Task: estimate the r²SCAN result for Y6NiIr in Pmc21.
Answer: magnetic moment 0.10 Bohr magnetons per atom

Task: estimate the r²SCAN result for PuFeAl in C2/m.
Answer: ρλ product along the least favorable axis 40.8 ×10⁻¹⁶ Ω m² and current spin polarization -18 %

Task: estimate the r²SCAN result for Sr₃LaIn₂ in Pmc2₁.
Answer: ρλ product along the least favorable axis 48.9 ×10⁻¹⁶ Ω m² and current spin polarization -7 %

Task: estimate the GW (G₀W₀@r²SCAN) result for norsethite barium magnesium carbonate in R3̄c.
Answer: computed VBM–CBM gap 7.90 eV

Task: estimate the r²SCAN result for Ba5Bi5O13 in C2.
Answer: number of electrons in occupied 5p states per Ba atom 5.9, VBM-referenced center of mass of the occupied Ba 5p partial DOS -12.32 eV, number of electrons in occupied 6s states per Bi atom 1.5, VBM-referenced center of mass of the occupied Bi 6s partial DOS -9.13 eV, number of electrons in occupied 6p states per Bi atom 1.5 and VBM-referenced center of mass of the occupied Bi 6p partial DOS -4.27 eV

Task: estimate the r²SCAN+rVV10 result for CsFeP₂S₇ in C2.
Answer: magnetic moment 0.00 Bohr magnetons per atom

Q: What does r²SCAN give for FePSe in P2₁/c?
A: The modulus of rigidity (G) is 127 GPa, the modulus of elasticity is 297 GPa, the Poisson's ratio ν is 0.17, the mass density is 6.36 g/cm^3, the bulk modulus is 149 GPa and the universal anisotropy index A^U is 0.31.
Experiment gives it a density of 6.2 g/cm³ (arsenopyrite type, 298 K, X-ray density).

Q: What does r²SCAN give for MgSnTeO₆ in P321?
A: The B/G ratio is 1.93, the longitudinal wave velocity is 6.56 km/s, the shear wave velocity is 3.63 km/s, the average sound velocity is 4.05 km/s, the Debye characteristic temperature is 534 K and the minimum phonon thermal conductivity is 1.5 W/(m K).